Simulation summary

| formula | case | method | conduction band minimum below the vacuum level [eV] |
|---|---|---|---|
| HfSe3 | 2D sheet | HSE06 | 4.56 |